First-principles data

crystal & space group & system & theory & result \\
\hline
epsilon-FeSi-type NiSi & - & hafnium substitutional on nickel, 1/16 substitution & LDA & average DOS within approximately ±0.4 eV of the Fermi level 0.343 states/eV per atom \\
BaNbNiAs2 & I-4m2 & neutral Ni interstitial, 25-atom cell & HSE06 & average DOS within approximately ±0.4 eV of the Fermi level 0.257 states/eV per atom \\
Y$_2$Ru$_2$BSi$_2$ & C2/m & chlorine substitutional on boron, 1/4 substitution & r2SCAN+D3(BJ)-ATM & average DOS within approximately ±0.4 eV of the Fermi level 0.441 states/eV per atom \\
LaThPt$_4$Si$_4$ & C2/m & - & HSE12s & average DOS within approximately ±0.4 eV of the Fermi level 0.413 states/eV per atom \\
Ba$_2$YCu$_4$O$_8$ (Y124) & - & cobalt substitutional on copper (site 1 of 2), 25% Co-doped & rev-vdW-DF2 & average DOS within approximately ±0.4 eV of the Fermi level 0.337 states/eV per atom; spin polarisation near the Fermi level -36.01 % \\
CaPd$_7$ & Fm$\bar{3}$m & - & PBEsol & average DOS within approximately ±0.4 eV of the Fermi level 1.157 states/eV per atom \\
Ti2GaC MAX phase & P63/mmc & Sn substituting for Ga, 1 in 8 & PBEsol & average DOS within approximately ±0.4 eV of the Fermi level 0.356 states/eV per atom \\
Fe2Co & I4/mmm & Ni substituting for Co, 1 in 9 & PBEsol & average DOS within approximately ±0.4 eV of the Fermi level 0.757 states/eV per atom; spin polarisation near the Fermi level -37.63 %; net spin magnetization integrated over the cell 61.11 μ_B; largest atomic spin magnetic moment 2.622 μ_B \\